{"formula": "a-GeTeSe (atomic ratio Ge:Te:Se = 31:17:52)", "xc": "r2SCAN+rVV10", "remark": "a learned potential made the glass", "ion-clamped dielectric constant": 7.49, "ε(0)": 10.8}
{"formula": "amorphous Si25As5Se70", "xc": "r2SCAN+rVV10", "remark": "a learned potential made the glass", "ion-clamped dielectric constant": 4.95, "ε(0)": 6.30}
{"formula": "a-GeSbSe (atomic ratio Ge:Sb:Se = 7:35:58)", "xc": "r2SCAN+rVV10", "remark": "a learned potential made the glass", "ion-clamped dielectric constant": 10.3, "ε(0)": 27.3}
{"formula": "a-GeSbSe (atomic ratio Ge:Sb:Se = 20:22:58)", "xc": "r2SCAN+rVV10", "remark": "a learned potential made the glass", "ion-clamped dielectric constant": 10.2, "ε(0)": 19.9}
{"formula": "a-Hf–Al–La–Ti–O (17.2 at.% Hf, 8.9 at.% Al, 5.7 at.% La, 3.9 at.% Ti and 64.2 at.% O)", "xc": "r2SCAN+rVV10", "remark": "a learned potential made the glass", "ion-clamped dielectric constant": 4.03, "ε(0)": 17.5}
{"formula": "a-La–Si–Al–Zr–O (23.1 at.% La, 8.3 at.% Si, 4.2 at.% Al, 2.3 at.% Zr and 62.1 at.% O)", "xc": "r2SCAN+rVV10", "remark": "a learned potential made the glass", "ion-clamped dielectric constant": 3.72, "ε(0)": 19.3}
{"formula": "a-In–Ga–Al–O (27.6 at.% In, 8.4 at.% Ga, 4 at.% Al and 60 at.% O)", "xc": "r2SCAN+rVV10", "remark": "a learned potential made the glass", "ion-clamped dielectric constant": 4.13, "ε(0)": 15.2}
{"formula": "a-La–Al–O (22.4 at.% La, 17.6 at.% Al and 60 at.% O)", "xc": "r2SCAN+rVV10", "remark": "a learned potential made the glass", "ion-clamped dielectric constant": 3.66, "ε(0)": 19.0}
{"formula": "a-GeTeSeS (atomic ratio Ge:Te:Se:S = 28:22:7:43)", "xc": "r2SCAN+rVV10", "remark": "a learned potential made the glass", "ion-clamped dielectric constant": 6.51, "ε(0)": 9.61}
{"formula": "a-Ta–Hf–Ge–O (12.8 at.% Ta, 10.3 at.% Hf, 8.1 at.% Ge and 68.8 at.% O)", "xc": "r2SCAN+rVV10", "remark": "a learned potential made the glass", "ion-clamped dielectric constant": 3.78, "ε(0)": 13.8}
{"formula": "a-Si–Al–O (21.1 at.% Si, 14.7 at.% Al and 64.2 at.% O)", "xc": "r2SCAN+rVV10", "remark": "a learned potential made the glass", "ion-clamped dielectric constant": 2.28, "ε(0)": 4.93}
{"formula": "amorphous Nb53Ba27Si20 oxide", "xc": "r2SCAN+rVV10", "remark": "a learned potential made the glass", "ion-clamped dielectric constant": 3.59, "ε(0)": 15.7}
{"formula": "amorphous Bi63Al24Zn13 oxide", "xc": "r2SCAN+rVV10", "remark": "a learned potential made the glass", "ion-clamped dielectric constant": 4.65, "ε(0)": 22.9}
{"formula": "a-GeAsSbSe (atomic ratio Ge:As:Sb:Se = 23:18:18:41)", "xc": "r2SCAN+rVV10", "remark": "a learned potential made the glass", "ion-clamped dielectric constant": 11.7, "ε(0)": 19.3}
{"formula": "amorphous Si89La11 oxide", "xc": "r2SCAN+rVV10", "remark": "a learned potential made the glass", "ion-clamped dielectric constant": 2.37, "ε(0)": 5.58}
{"formula": "a-Na–Si–Al–O (14.6 at.% Na, 14.6 at.% Si, 13.7 at.% Al and 57.1 at.% O)", "xc": "r2SCAN+rVV10", "remark": "a learned potential made the glass", "ion-clamped dielectric constant": 2.32, "ε(0)": 6.46}
{"formula": "amorphous Ti63Si24La13 oxide", "xc": "r2SCAN+rVV10", "remark": "a learned potential made the glass", "ion-clamped dielectric constant": 4.30, "ε(0)": 19.5}
{"formula": "a-BCN:H (46 at.% B, 15 at.% C, 10 at.% N and 29 at.% H, ρ = 2.484 g/cm³)", "xc": "r2SCAN+rVV10", "remark": "a learned potential made the glass; the glass is under strong stress", "ion-clamped dielectric constant": 8.20, "ε(0)": 12.2}
{"formula": "a-Al–Si–O–N (26.8 at.% Al, 15.8 at.% Si, 28.7 at.% O and 28.7 at.% N)", "xc": "r2SCAN+rVV10", "remark": "a learned potential made the glass", "ion-clamped dielectric constant": 3.46, "ε(0)": 9.22}
{"formula": "a-Hf–Al–Y–Ta–O (11.8 at.% Hf, 10.7 at.% Al, 8.6 at.% Y, 4.7 at.% Ta and 64.2 at.% O)", "xc": "r2SCAN+rVV10", "remark": "a learned potential made the glass", "ion-clamped dielectric constant": 3.85, "ε(0)": 16.2}
{"formula": "a-SbTeSe (atomic ratio Sb:Te:Se = 40:8:52)", "xc": "r2SCAN+rVV10", "remark": "a learned potential made the glass", "ion-clamped dielectric constant": 11.5, "ε(0)": 31.1}
{"formula": "amorphous Ta60Nb40 oxide", "xc": "r2SCAN+rVV10", "remark": "a learned potential made the glass", "ion-clamped dielectric constant": 4.34, "ε(0)": 21.8}
{"formula": "a-Hf–W–Ba–O (16.4 at.% Hf, 8.9 at.% W, 7.6 at.% Ba and 67.1 at.% O)", "xc": "r2SCAN+rVV10", "remark": "a learned potential made the glass", "ion-clamped dielectric constant": 3.72, "ε(0)": 15.4}
{"formula": "a-Si–B–Y–Al–O–N (23.4 at.% Si, 6.4 at.% B, 4.2 at.% Y, 3.8 at.% Al, 49.8 at.% O and 12.4 at.% N)", "xc": "r2SCAN+rVV10", "remark": "a learned potential made the glass", "ion-clamped dielectric constant": 2.75, "ε(0)": 6.45}
{"formula": "a-Al–Ti–Ta–O (18.5 at.% Al, 12.5 at.% Ti, 4.6 at.% Ta and 64.3 at.% O)", "xc": "r2SCAN+rVV10", "remark": "a learned potential made the glass", "ion-clamped dielectric constant": 3.90, "ε(0)": 14.1}
{"formula": "a-La–Y–O (24.4 at.% La, 15.6 at.% Y and 60 at.% O)", "xc": "r2SCAN+rVV10", "remark": "a learned potential made the glass", "ion-clamped dielectric constant": 4.13, "ε(0)": 24.5}
{"formula": "a-Al–Sr–Zr–O (29.8 at.% Al, 6 at.% Sr, 4.4 at.% Zr and 59.7 at.% O)", "xc": "r2SCAN+rVV10", "remark": "a learned potential made the glass", "ion-clamped dielectric constant": 2.97, "ε(0)": 9.72}
{"formula": "amorphous Si51La34B15 oxide", "xc": "r2SCAN+rVV10", "remark": "a learned potential made the glass", "ion-clamped dielectric constant": 2.99, "ε(0)": 10.9}
{"formula": "a-Si–B–O–N (36.6 at.% Si, 3.2 at.% B, 24.7 at.% O and 35.5 at.% N)", "xc": "r2SCAN+rVV10", "remark": "a learned potential made the glass", "ion-clamped dielectric constant": 3.27, "ε(0)": 6.43}
{"formula": "a-Sn–Zr–Zn–O (21.8 at.% Sn, 10.2 at.% Zr, 2 at.% Zn and 66 at.% O)", "xc": "r2SCAN+rVV10", "remark": "a learned potential made the glass", "ion-clamped dielectric constant": 4.32, "ε(0)": 15.5}
{"formula": "a-AsSbSe (atomic ratio As:Sb:Se = 23:23:54)", "xc": "r2SCAN+rVV10", "remark": "a learned potential made the glass", "ion-clamped dielectric constant": 10.9, "ε(0)": 21.5}
{"formula": "a-La–Al–O (20.8 at.% La, 19.2 at.% Al and 60 at.% O)", "xc": "r2SCAN+rVV10", "remark": "a learned potential made the glass", "ion-clamped dielectric constant": 3.60, "ε(0)": 18.1}